Computed values

Calculations on Pd incorporated on the Ru sublattice in tetragonal Ru2Al3 [I4/mmm] (1 of 18 replaced) with HSE yield a density of states within about 0.4 eV of the Fermi level of 0.186 states/eV per atom.
Calculations on Sb incorporated on the Ge sublattice in rhombohedral CaGe2P2 [R-3m] (1 of 14 replaced) with HSEsol yield a density of states within about 0.4 eV of the Fermi level of 0.154 states/eV per atom.
Calculations on trigonal HfPt2S2Se4 [P3m1] with r2SCAN+D3(BJ) yield a calculated widest gap near the Fermi level of 0.490 eV and a calculated gap between filled and empty levels of 0.490 eV.
Calculations on trigonal MgCd2STe2 [P3m1] with GGA-PBEsol yield a hole mass (harmonic mean over directions) of 0.227 m_e, a shear modulus (Hill average) of 13.52 GPa, a Young's modulus (Hill average) of 36.75 GPa, an elastic constant C11 of 65.46 GPa and an elastic constant C12 of 32.88 GPa.
With BEEF-vdW, we obtain for monoclinic In2Al2PSb3 [Cm] a calculated smallest direct gap of 0.291 eV.
With r2SCAN+rVV10, we obtain for Ni incorporated on the Ge sublattice in post-perovskite MgGeO3 (1 of 6 replaced) a substitution energy of 2.82 eV.
With GGA-PBEsol, we obtain for the (100) surface of LiSrBi [P4/nmm] (4.8 Å film) an ionization potential of 3.04 eV.
Calculations on Mn incorporated on the Bi sublattice (5-fold site) in tetragonal AuSnBi2 [P4/nmm] (1 of 16 replaced) with r²SCAN yield a density of states within about 0.4 eV of the Fermi level of 0.511 states/eV per atom, a spin polarisation near the Fermi level of -2.08 %, a net spin moment of the cell of 3.771 μB and a largest spin moment on one atom of 4.312 μB.
With r2SCAN+SOC, we obtain for a neutral Bi self-interstitial in tetragonal Ba4BiSe2 [I41/amd] (supercell of 28 atoms) a density of states within about 0.4 eV of the Fermi level of 0.452 states/eV per atom.
Calculations on orthorhombic Ca2MgTeS2 [Immm] with HSE yield a mean distance from Te to its 6 nearest neighbours of 3.003 Å.
Calculations on a neutral vacant Al site in hexagonal Ba3AlN3 [P63/m] (supercell of 42 atoms) with GGA-PBEsol yield a net spin moment of the cell of 2.995 μB and a largest spin moment on one atom of 0.612 μB.
With HSE, we obtain for a (100) slab of tetragonal Cs2AuMnBr6 [I4/mmm] (slab thickness = 7.7 Å) an electron affinity of 5.24 eV.
With HSE, we obtain for a neutral N vacancy (site 2 of 5) in InAl5N5P [Cm] (36-atom cell, from the pure elements) (remark: doubtful: it includes the strain energy of another functional's geometry) a formation energy of 4.84 eV.
With HSE, we obtain for W substituting for Zr (site 1 of 2) in Zr3Ti2N5 [C2/m] (1 in 15) a substitution energy of 3.73 eV.
With HSE, we obtain for a neutral Li interstitial in Zr3Ni4Sb2As2 [Fmm2] (33-atom cell) a calculated widest gap near the Fermi level of 0.713 eV and a calculated gap between filled and empty levels of 0.000 eV.
With mBJ, we obtain for Bi incorporated on the Mg sublattice in bridgmanite (MgSiO3) [Pnma] (1 of 8 replaced) a net spin moment of the cell of 1 μB and a largest spin moment on one atom of 0.535 μB.
With optB86b-vdW+U, we obtain for a (100) slab of orthorhombic HfTi2O [Cmmm] (slab thickness = 11.4 Å) a calculated band gap of 0.00 eV.
With r²SCAN, we obtain for a neutral vacant Ru site (next to 8 Al, 1 Co and 5 Ru) in tetragonal Ru3CoNiAl5 [P4mm] (supercell of 40 atoms) a density of states within about 0.4 eV of the Fermi level of 0.484 states/eV per atom.
With r²SCAN, we obtain for Al incorporated on the vanadium sublattice in alpha-V2O5 [Pmmn] (1 of 8 replaced) a lattice constant a of 3.524 Å, a lattice constant b of 11.63 Å, a lattice constant c of 4.206 Å, a mean distance from the doped site to its 5 nearest neighbours of 1.865 Å and a change in volume per atom of -3.370 %.
With rVV10, we obtain for a sheet of Ga2TeS [C2/m] (2 layers) a cleavage energy of 0.30 J/m².
With r²SCAN, we obtain for orthorhombic CrRuPt4 [Amm2] (remark: doubtful) a volume of 14.9 Å³ per atom.
Calculations on a (110) slab of orthorhombic Zr4N [Cmce] (slab thickness = 5.6 Å) with HSE yield a calculated band gap of 0.00 eV.
With LDA, we obtain for a neutral vacant At site in monoclinic La2Cl5At [Pm] (supercell of 32 atoms) a calculated widest gap near the Fermi level of 2.684 eV and a calculated gap between filled and empty levels of 0.335 eV.
With r²SCAN, we obtain for cubic Fr2ScInCl6 [Fm-3m] (remark: doubtful) a mean electron effective mass of 1.93 electron masses.